Simulation summary

At the DFT (r2SCAN) level, Sr2SnGe2 (space group P4/mbm) shows a plasma frequency of 3.65 eV, a rms Fermi velocity of 5.74 ×10⁵ m/s, a resistivity times mean free path of 22.9 ×10⁻¹⁶ Ω m², a lowest plasma frequency of 3.07 eV, a highest plasma frequency of 3.91 eV and a resistivity times mean free path along best axis of 21.8 ×10⁻¹⁶ Ω m².

At the DFT (r2SCAN) level, tetragonal La2Au3ZnGe4 (space group P-4m2, No. 115) shows a plasma frequency of 3.92 eV, a rms Fermi velocity of 7.01 ×10⁵ m/s, a resistivity times mean free path of 23.9 ×10⁻¹⁶ Ω m², a lowest plasma frequency of 2.94 eV, a highest plasma frequency of 4.32 eV and a resistivity times mean free path along best axis of 20.1 ×10⁻¹⁶ Ω m².

According to DFT (r2SCAN), hexagonal AcCd5 (space group P6/mmm, No. 191) has a plasma frequency of 4.30 eV, a rms Fermi velocity of 7.00 ×10⁵ m/s, a resistivity times mean free path of 19.7 ×10⁻¹⁶ Ω m², a lowest plasma frequency of 4.01 eV, a highest plasma frequency of 4.82 eV and a resistivity times mean free path along best axis of 16.4 ×10⁻¹⁶ Ω m².

According to DFT (r2SCAN), tetragonal Gd2SnH2 (space group I4/mmm, No. 139) has a plasma frequency of 1.26 eV, a rms Fermi velocity of 3.62 ×10⁵ m/s, a resistivity times mean free path of 125 ×10⁻¹⁶ Ω m², a lowest plasma frequency of 1.20 eV, a highest plasma frequency of 1.37 eV and a resistivity times mean free path along best axis of 108 ×10⁻¹⁶ Ω m².

According to r²SCAN+rVV10, rhombohedral Y8As3PTe3 (space group R-3m, No. 166) has a plasma frequency of 2.64 eV, a rms Fermi velocity of 3.93 ×10⁵ m/s, a resistivity times mean free path of 31.6 ×10⁻¹⁶ Ω m², a lowest plasma frequency of 2.03 eV, a highest plasma frequency of 2.89 eV and a resistivity times mean free path along best axis of 26.6 ×10⁻¹⁶ Ω m².

At the DFT (r2SCAN) level, monoclinic CoRh6Pt (space group C2/m, No. 12) shows a plasma frequency of 3.85 eV, a rms Fermi velocity of 2.50 ×10⁵ m/s, a resistivity times mean free path of 9.41 ×10⁻¹⁶ Ω m², a lowest plasma frequency of 3.58 eV, a highest plasma frequency of 4.08 eV and a resistivity times mean free path along best axis of 8.66 ×10⁻¹⁶ Ω m².

At the DFT (r2SCAN) level, monoclinic La4NiIr (space group C2/m, No. 12) shows a plasma frequency of 3.31 eV, a rms Fermi velocity of 3.89 ×10⁵ m/s, a resistivity times mean free path of 18.4 ×10⁻¹⁶ Ω m², a lowest plasma frequency of 2.68 eV, a highest plasma frequency of 3.68 eV and a resistivity times mean free path along best axis of 15.2 ×10⁻¹⁶ Ω m².

According to r²SCAN+rVV10, monoclinic Ba6PI3Br2 (space group C2/m, No. 12) has a plasma frequency of 2.85 eV, a rms Fermi velocity of 4.96 ×10⁵ m/s, a resistivity times mean free path of 31.6 ×10⁻¹⁶ Ω m², a lowest plasma frequency of 2.68 eV, a highest plasma frequency of 2.99 eV and a resistivity times mean free path along best axis of 29.5 ×10⁻¹⁶ Ω m².

According to DFT (r2SCAN), cubic LaYAgAu (space group F-43m, No. 216) has a plasma frequency of 4.43 eV, a rms Fermi velocity of 5.55 ×10⁵ m/s and a resistivity times mean free path of 14.5 ×10⁻¹⁶ Ω m².

At the DFT (r2SCAN) level, NdRhZn (space group Pnma) shows a plasma frequency of 2.98 eV, a rms Fermi velocity of 3.79 ×10⁵ m/s, a resistivity times mean free path of 22.9 ×10⁻¹⁶ Ω m², a lowest plasma frequency of 2.26 eV, a highest plasma frequency of 3.73 eV and a resistivity times mean free path along best axis of 14.6 ×10⁻¹⁶ Ω m².

According to DFT (r2SCAN), tetragonal MnCuAu (space group I4mm, No. 107) has a plasma frequency of 6.63 eV, a rms Fermi velocity of 9.67 ×10⁵ m/s, a resistivity times mean free path of 11.5 ×10⁻¹⁶ Ω m², a lowest plasma frequency of 6.28 eV, a highest plasma frequency of 6.80 eV and a resistivity times mean free path along best axis of 10.5 ×10⁻¹⁶ Ω m².

According to DFT (r2SCAN), Ag6In (space group R-3) has a plasma frequency of 7.80 eV, a rms Fermi velocity of 12.2 ×10⁵ m/s, a resistivity times mean free path of 10.4 ×10⁻¹⁶ Ω m², a lowest plasma frequency of 7.77 eV, a highest plasma frequency of 7.81 eV and a resistivity times mean free path along best axis of 9.95 ×10⁻¹⁶ Ω m².